According to GGA-PBEsol, Mg4CdHgS6 (space group P1) has a calculated bandgap of 2.1 eV. According to GGA-PBEsol, Au3Cr5 (space group P4/mmm) (remark: doubtful) has a calculated bandgap of 0.0 eV.